Relaxed structures from a DFT study of these cases:
- Ni in place of one Al atom in the top plane of the Al-terminated NiAl(100) surface
- Ni in place of one Al atom 2.9 Å below the Al-terminated NiAl(100) surface
- Ni in place of one Al atom 5.7 Å below the Al-terminated NiAl(100) surface

They can include metastable forms, forms that only their symmetry keeps from distorting, and reference structures, such as a clean host or a free molecule. Many lattices were held, and may come from another functional. Learned potentials proposed many of the starting structures, and made any amorphous part.

A slab (39 Al and 33 Ni atoms), relaxed in rev-vdW-DF2 with the first 24 atoms held:
72
Lattice="8.1419 0 0 0 8.1419 0 0 0 25" pbc="T T F"
Al 2.035 0 5.5
Al 6.106 0 5.5
Al 0 2.035 5.5
Al 4.071 2.035 5.5
Al 2.035 4.071 5.5
Al 6.106 4.071 5.5
Al 0 6.106 5.5
Al 4.071 6.106 5.5
Ni 0 0 6.939
Ni 4.071 0 6.939
Ni 2.035 2.035 6.939
Ni 6.106 2.035 6.939
Ni 0 4.071 6.939
Ni 4.071 4.071 6.939
Ni 2.035 6.106 6.939
Ni 6.106 6.106 6.939
Al 2.035 0 8.379
Al 6.106 0 8.379
Al 0 2.035 8.379
Al 4.071 2.035 8.379
Al 2.035 4.071 8.379
Al 6.106 4.071 8.379
Al 0 6.106 8.379
Al 4.071 6.106 8.379
Ni 2.03 2.035 9.832
Ni 6.112 2.035 9.832
Ni 0 4.073 9.843
Ni 4.071 4.076 9.832
Ni 2.034 6.106 9.843
Ni 6.108 6.106 9.843
Ni 0 8.14 9.843
Ni 4.071 8.137 9.832
Al 4.071 2.036 11.241
Al 0 2.035 11.268
Al 2.03 4.077 11.263
Al 6.112 4.076 11.262
Al 0 6.106 11.279
Al 4.071 6.106 11.268
Al 2.03 8.136 11.263
Al 6.112 8.136 11.262
Ni 4.071 0.021 12.658
Ni 2.057 2.036 12.658
Ni 6.086 2.035 12.658
Ni 0 4.075 12.709
Ni 4.071 4.051 12.658
Ni 2.032 6.107 12.709
Ni 6.111 6.107 12.709
Ni 0 8.138 12.708
Al 2.073 0.037 14.143
Al 6.07 0.038 14.143
Al 0 2.035 14.12
Al 2.072 4.034 14.143
Al 6.07 4.034 14.143
Al 4.072 6.107 14.12
Al 4.071 2.036 14.171
Al 0.001 6.106 14.211
Ni 0 0.069 15.512
Ni -0.001 4 15.513
Ni 2.107 6.107 15.513
Ni 6.038 6.107 15.512
Ni 4.071 0.022 15.756
Ni 2.056 2.036 15.754
Ni 6.085 2.035 15.755
Ni 4.071 4.052 15.754
Ni 0.001 6.106 16.881
Al 0 2.035 16.997
Al 4.07 2.037 17.042
Al 1.881 4.225 16.985
Al 6.259 4.225 16.985
Al 4.072 6.107 16.997
Al 1.882 7.989 16.986
Al 6.26 7.988 16.986

A slab (39 Al and 33 Ni atoms), relaxed in rev-vdW-DF2 with the first 24 atoms held:
72
Lattice="8.1419 0 0 0 8.1419 0 0 0 25" pbc="T T F"
Al 2.035 0 5.5
Al 6.106 0 5.5
Al 0 2.035 5.5
Al 4.071 2.035 5.5
Al 2.035 4.071 5.5
Al 6.106 4.071 5.5
Al 0 6.106 5.5
Al 4.071 6.106 5.5
Ni 0 0 6.939
Ni 4.071 0 6.939
Ni 2.035 2.035 6.939
Ni 6.106 2.035 6.939
Ni 0 4.071 6.939
Ni 4.071 4.071 6.939
Ni 2.035 6.106 6.939
Ni 6.106 6.106 6.939
Al 2.035 0 8.379
Al 6.106 0 8.379
Al 0 2.035 8.379
Al 4.071 2.035 8.379
Al 2.035 4.071 8.379
Al 6.106 4.071 8.379
Al 0 6.106 8.379
Al 4.071 6.106 8.379
Ni 0 0.008 9.838
Ni 4.071 0 9.836
Ni 2.028 2.036 9.838
Ni 6.114 2.035 9.839
Ni 0 4.063 9.839
Ni 4.071 4.071 9.836
Ni 2.035 6.106 9.836
Ni 6.106 6.106 9.836
Al 0 2.035 11.318
Al 4.071 2.036 11.259
Al 2.04 4.076 11.259
Al 6.101 4.076 11.259
Al 0 6.106 11.259
Al 4.071 6.107 11.266
Al 2.04 8.137 11.259
Al 6.101 8.136 11.259
Ni 4.07 0 12.694
Ni 2.054 2.036 12.652
Ni 6.09 2.035 12.653
Ni 0 4.087 12.653
Ni 4.071 4.071 12.694
Ni 2.035 6.107 12.694
Ni 6.106 6.106 12.694
Ni -0.001 8.124 12.654
Al 1.959 0.078 14.137
Al 6.181 0.076 14.137
Al 4.072 2.036 14.125
Al 1.96 3.994 14.137
Al 6.183 3.993 14.137
Al -0.001 6.105 14.124
Al 4.07 6.107 14.109
Ni 0.001 2.035 14.181
Ni 4.072 4.09 15.552
Ni 2.053 6.107 15.552
Ni 6.086 6.105 15.552
Ni 4.07 8.124 15.554
Ni 2.132 2.037 15.702
Ni 6.015 2.034 15.701
Ni 0 4.163 15.7
Ni 8.139 8.046 15.698
Al 0.002 2.033 16.729
Al 4.073 2.036 17.041
Al 2.072 4.109 16.982
Al 6.07 4.107 16.981
Al 0 6.106 17.041
Al 4.07 6.107 16.988
Al 2.069 8.106 16.98
Al 6.069 8.103 16.982

A slab (39 Al and 33 Ni atoms), relaxed in rev-vdW-DF2 with the first 24 atoms held:
72
Lattice="8.1419 0 0 0 8.1419 0 0 0 25" pbc="T T F"
Al 2.035 0 5.5
Al 6.106 0 5.5
Al 0 2.035 5.5
Al 4.071 2.035 5.5
Al 2.035 4.071 5.5
Al 6.106 4.071 5.5
Al 0 6.106 5.5
Al 4.071 6.106 5.5
Ni 0 0 6.939
Ni 4.071 0 6.939
Ni 2.035 2.035 6.939
Ni 6.106 2.035 6.939
Ni 0 4.071 6.939
Ni 4.071 4.071 6.939
Ni 2.035 6.106 6.939
Ni 6.106 6.106 6.939
Al 2.035 0 8.379
Al 6.106 0 8.379
Al 0 2.035 8.379
Al 4.071 2.035 8.379
Al 2.035 4.071 8.379
Al 6.106 4.071 8.379
Al 0 6.106 8.379
Al 4.071 6.106 8.379
Ni 0.004 0 9.815
Ni 4.067 0 9.815
Ni 2.035 2.039 9.841
Ni 6.106 2.04 9.815
Ni 0.004 4.071 9.841
Ni 4.067 4.071 9.841
Ni 2.036 6.102 9.841
Ni 6.107 6.102 9.815
Al 2.035 0 11.242
Al 4.117 1.989 11.249
Al 8.096 1.989 11.249
Al 2.036 4.071 11.245
Al 6.106 4.071 11.242
Al 4.117 6.153 11.249
Al 8.096 6.153 11.249
Ni 6.106 0 11.264
Ni 2.035 2.044 12.65
Ni 0.009 4.071 12.65
Ni 4.062 4.071 12.65
Ni 2.036 6.097 12.65
Ni 0.03 0 12.683
Ni 4.041 0 12.683
Ni 6.106 2.066 12.682
Ni 6.107 6.076 12.682
Al 6.106 0 14.031
Al 2.035 0 14.115
Al 0.013 2.049 14.119
Al 4.058 2.049 14.119
Al 2.036 4.071 14.125
Al 6.107 4.071 14.114
Al 0.014 6.093 14.119
Al 4.058 6.093 14.119
Ni 4.08 0 15.568
Ni 8.132 0 15.567
Ni 2.035 2.032 15.635
Ni 6.106 2.027 15.567
Ni 4.074 4.071 15.635
Ni 8.139 4.071 15.634
Ni 2.037 6.109 15.636
Ni 6.107 6.116 15.567
Al 2.035 0 16.969
Al 6.106 0.001 16.954
Al 4.088 2.018 16.971
Al 8.124 2.019 16.971
Al 2.036 4.07 16.977
Al 6.107 4.071 16.969
Al 4.09 6.124 16.971
Al 8.125 6.124 16.971
